formula; case; theory; remark; result
methylated a-SiO₂ (SiOCH model) with 2.8 Si-CH₃ and 1.4 OH per nm²; reaction OH* + Hhfac → hfac* + H2O (Hhfac = hexafluoroacetylacetone (enol)), 1.45 nm² slab cell, gas phase at 10 Pa; transition-state theory on optB88-vdW//r2SCAN+rVV10; "r2SCAN+rVV10 missed its lab check on sticking probabilities; one patch of a glass that a learned potential made; the slab may have a lower form"; "log10 of the net rate per site in s⁻¹, ignoring competing reactions (150 °C) -4.5; log10 of the net rate per site in s⁻¹, ignoring competing reactions (250 °C) -3.9; log10 of the net rate per site in s⁻¹, ignoring competing reactions (350 °C) -3.5; log10 of the net rate per site in s⁻¹, ignoring competing reactions (450 °C) -3.2"
Ru (0001), bare; "reaction Ru(dmbd)(CO)3 → Ru(dmbd)(CO)2* + CO* (Ru(dmbd)(CO)3 = tricarbonyl(2,3-dimethylbutadiene)ruthenium) at a full inhibitor layer of bis(dimethylamino)dimethylsilane (bound by SiMe2(NMe2)2 → SiC6H17N2* + ½ H2; 1.9 per nm²), less one molecule per cell,, 1.57 nm² slab cell, gas phase at 10 Pa"; transition-state theory on r2SCAN+rVV10; "not checked against measurements; the product can fall back, so it assumes a further step that takes 1 s; with estimated vibrations"; "log10 of the net rate per site in s⁻¹, ignoring competing reactions (150 °C) 0.0; log10 of the net rate per site in s⁻¹, ignoring competing reactions (250 °C) 0.0; log10 of the net rate per site in s⁻¹, ignoring competing reactions (350 °C) 0.0"
amorphous Al₂O₃ surface bearing 7.2 OH groups per nm²; "reaction Mo(MeCp)(CO)2(NO) → Mo(MeCp)(CO)(NO)* + CO (Mo(MeCp)(CO)2(NO) = dicarbonyl(methylcyclopentadienyl)(nitrosyl)molybdenum) at a full inhibitor layer of aniline (bound by aniline + OH* → C6H6N* + H2O; 4.5 per nm²), less one molecule per cell,, 1.11 nm² slab cell, gas phase at 10 Pa"; transition-state theory on optB88-vdW//r2SCAN+rVV10; "not checked against measurements; a higher saddle may lie on the way; from a constrained structure, not a true saddle; one patch of a glass that a learned potential made; the constraint may raise the top; the slab has a lower form; the true top may be higher; with estimated vibrations"; "log10 of the net rate per site in s⁻¹, ignoring competing reactions (150 °C) -38.1; log10 of the net rate per site in s⁻¹, ignoring competing reactions (250 °C) -31.4; log10 of the net rate per site in s⁻¹, ignoring competing reactions (350 °C) -26.7"
bare W(110); "reaction Ru(EtCp)(dmpd) → C14H19Ru* + H* (by C-H scission; Ru(EtCp)(dmpd) = (2,4-dimethylpentadienyl)(ethylcyclopentadienyl)ruthenium), 1.13 nm² cell, gas at 10 Pa"; transition-state theory on optB88-vdW//r2SCAN+rVV10; "r2SCAN+rVV10 missed its lab check on sticking probabilities; crowded by its periodic images; from a constrained structure, not a true saddle; other bonds change too; the adsorbed molecule has a nearly broken bond; with estimated vibrations"; "log10 of the net rate per site in s⁻¹, ignoring competing reactions (150 °C) -9.7; log10 of the net rate per site in s⁻¹, ignoring competing reactions (250 °C) -5.1; log10 of the net rate per site in s⁻¹, ignoring competing reactions (350 °C) -1.9; log10 of the net rate per site in s⁻¹, ignoring competing reactions (450 °C) 0.4"
bare (100) face of TiN; "reaction [C4H9O3P]H* + MoOCl4 → [C4H9O3P]MoOCl3* + HCl at a full inhibitor layer of butylphosphonic acid (bound by BuPO3H2 → PC4H10O3* + ½ H2; 5.6 per nm²), less one molecule per cell,, 1.78 nm² slab cell, gas phase at 10 Pa"; transition-state theory on rev-vdW-DF2//r2SCAN+rVV10; "not checked against measurements; each molecule is taken to wait as the bound ion; the adsorbed precursor is ionized, so this holds only at about one per cell; with estimated vibrations"; "log10 of the net rate per site in s⁻¹, ignoring competing reactions (250 °C) -6.2; log10 of the net rate per site in s⁻¹, ignoring competing reactions (400 °C) -5.0; log10 of the net rate per site in s⁻¹, ignoring competing reactions (550 °C) -4.4"
amorphous Ta₂O₅ surface bearing 4.7 OH groups per nm²; "reaction C5H13O3Si* + H2 → C5H14O3Si + H* at a full inhibitor layer of trimethoxy(propyl)silane (bound by Si(nPr)(OMe)3 + H* → SiC5H13O2* + CH4O; 1.6 per nm²), 1.27 nm² slab cell, gas phase at 10 Pa"; transition-state theory on optB88-vdW//r2SCAN+rVV10; "r2SCAN+rVV10 missed its lab check on layers' densities and losses; one patch of a glass that a learned potential made; the loss may only thin the layer; the slab has a lower form; with estimated vibrations"; "log10 of the net rate per site in s⁻¹, ignoring competing reactions (150 °C) -28.5; log10 of the net rate per site in s⁻¹, ignoring competing reactions (250 °C) -21.2; log10 of the net rate per site in s⁻¹, ignoring competing reactions (350 °C) -16.2; log10 of the net rate per site in s⁻¹, ignoring competing reactions (450 °C) -12.7"
bare Cu(111); "reaction RuCp2 → C10H9Ru* + H* (by C-H scission; RuCp2 = bis(cyclopentadienyl)ruthenium) at a full inhibitor layer of pyridine (bound by pyridine → C5H4N* + ½ H2; 4.7 per nm²), 1.48 nm² cell, gas at 10 Pa"; transition-state theory on optB88-vdW//r2SCAN+rVV10; "not checked against measurements; from a constrained structure, not a true saddle; the final products' energy is unknown; the inhibitors move aside, over an unknown barrier; with estimated vibrations"; "log10 of the net rate per site in s⁻¹, ignoring competing reactions (150 °C) -46.6; log10 of the net rate per site in s⁻¹, ignoring competing reactions (250 °C) -37.6; log10 of the net rate per site in s⁻¹, ignoring competing reactions (350 °C) -31.5"
amorphous Si₃N₄ surface with 4.3 NH₂ nm⁻² and 4.3 NH nm⁻²; reaction N-H* + ZrCp(NMe2)3 → N-Zr(C5H5)(NMe2)2* + HNMe2 (ZrCp(NMe2)3 = (cyclopentadienyl)tris(dimethylamido)zirconium), 1.16 nm² slab cell, gas phase at 10 Pa; transition-state theory on rev-vdW-DF2//r2SCAN+rVV10; "this method missed its lab check on sticking probabilities; its edge-sharing tetrahedra may be unusually reactive; one patch of a glass that a learned potential made; the slab has a lower form"; "log10 of the net rate per site in s⁻¹, ignoring competing reactions (150 °C) 0.8; log10 of the net rate per site in s⁻¹, ignoring competing reactions (250 °C) -0.2; log10 of the net rate per site in s⁻¹, ignoring competing reactions (350 °C) -0.8; log10 of the net rate per site in s⁻¹, ignoring competing reactions (450 °C) -1.3"
Mo (110), bare; "reaction Mo(CO)6 → Mo(CO)5* + CO* at a full inhibitor layer of aniline (bound by aniline → C6H6N* + ½ H2; 2.6 per nm²), 1.54 nm² slab cell, gas phase at 10 Pa"; transition-state theory on rev-vdW-DF2//r2SCAN+rVV10; "not checked against measurements; with estimated vibrations"; "log10 of the net rate per site in s⁻¹, ignoring competing reactions (150 °C) -15.1; log10 of the net rate per site in s⁻¹, ignoring competing reactions (250 °C) -12.9; log10 of the net rate per site in s⁻¹, ignoring competing reactions (350 °C) -11.5"
amorphous HfO2 with 6.7 OH per nm²; "reaction [C2H5O]* + Hf(NMe2)4 → NMe2* + [C2H5O]Hf(NMe2)3 (Hf(NMe2)4 = tetrakis(dimethylamido)hafnium) at a full inhibitor layer of ethanol (bound by EtOH + OH* → C2H5O* + H2O; 5.9 per nm²), 1.19 nm² cell, gas at 10 Pa"; transition-state theory on r2SCAN+rVV10; "not checked against measurements; from a constrained structure, not a true saddle; one patch of a glass that a learned potential made; with estimated vibrations"; "log10 of the net rate per site in s⁻¹, ignoring competing reactions (150 °C) -29.1; log10 of the net rate per site in s⁻¹, ignoring competing reactions (250 °C) -25.0; log10 of the net rate per site in s⁻¹, ignoring competing reactions (350 °C) -22.2"